We ran transition-state theory on rev-vdW-DF2//r2SCAN+rVV10 on the reaction O-GaMe2* + OH → O-GaMe(CH2)* + H2O (hydrogen abstraction by a radical; following O-H* + GaMe3 → O-GaMe2* + CH4; the grafted Ga is bonded to one O and one OH of the surface) on SiO$_2$(101) (α-cristobalite, 4.9 single silanols/nm²) (cell area 1.63 nm²) (remark: not checked against measurements; a lower path may exist; depends by tenths of an eV on whether the radical is hydrogen-bonded; depends on whether the radical takes a hydrogen bond; the saddle may be that of another motion) and found that its log_10 k(100 °C) for barrier crossing by the adsorbed reactant (k in s⁻¹) is 9.5, its log_10 k(200 °C) for barrier crossing by the adsorbed reactant (k in s⁻¹) is 10.5, its log_10 k(300 °C) for barrier crossing by the adsorbed reactant (k in s⁻¹) is 11.1 and its log_10 k(400 °C) for barrier crossing by the adsorbed reactant (k in s⁻¹) is 11.6.